## CsRbCaCl4 (I4mm), (100) surface, 8.0 Å film
PET-MAD-S 1.6 (machine-learned potential) results
surface energy σ: 0.21 J m-2

## hexagonal ScNb2B6(10-10) (P6/mmm), 13.9 Å thick film
r2SCAN+D3(BJ) results
surface energy σ: 4.10 J m-2